We ran r²SCAN+rVV10 on C2O6Ta (Imma) and found that its volume is 13 Å³/atom.

We ran r²SCAN+U on NiMo2O6 (Pbcn) and found that its density is 5.87 g/cm³, its energy above competing phases is 62 meV/atom and its states at Fermi level is 0.08 per eV per atom.

We ran G0W0@r²SCAN, before the exciton on sinhalite (AlBMgO4) and found that its calculated band gap by G0W0, before the exciton is 9.99 eV.

Experimentally, CO3Sr (strontianite (aragonite type), Pnma) has a shear modulus of 32 GPa (single crystal, 298 K, aggregate from single-crystal stiffnesses, Brillouin spectroscopy). When CO3Sr (P6_3/m) is calculated with r²SCAN, the shear modulus is 21 GPa and the Young's modulus is 55 GPa.